We ran HSE06 on vacant O site near the junction of GeO2 with the (001) surface of Ge (2.1 Å into the amorphous GeO2 from interface 1, total charge 0, reaction: Ge-Ge + H2 → Ge-H + H-Ge) (remark: one path at one site in one model; may include a change elsewhere in the stack; not checked against measurements) and found that its forward barrier is 2.63 eV, its reverse barrier is 2.00 eV and its reaction energy (final less initial state) is 0.63 eV.
When a B_i center in m-hafnia (charge -2, spin 1/2, about C1 symmetry, nucleus: O with 3 Hf at 2.02 to 2.13 Å, 2.68 Å from the atom with the most spin) is calculated with r²SCAN on HSE06 geometries (remark: this charge is never the stable one), the quadrupole coupling eQVzz/h of ¹⁷O is 0.83 MHz and the net spin on the atom (in its Voronoi cell) is 0.033 electrons.
When O-site vacancy in 1:1 In:Ga amorphous oxide (cation atomic ratio) (EF at CBM, ½O2 as reference state, 180-atom structure no. 3) is calculated with HSE06 (relaxed in HSE06) (remark: a learned potential made the glass; not checked against measurements; corrected for the glass's own relaxation), the lowest formation energy plus long-range migration barrier (charge +2) is 3.52 eV.
We ran r2SCAN on a nearest-neighbor V_N–B_Si pair in β-silicon nitride (charge +2, Cs symmetry, atom: the defect's B, with 3 N as neighbours) and found that its single-atom (Einstein) wavenumber (stiffest axis, with all other atoms held) is 969 cm-1, its single-atom (Einstein) wavenumber (middle axis, with all other atoms held) is 923 cm-1 and its single-atom (Einstein) wavenumber (softest axis, with all other atoms held) is 608 cm-1.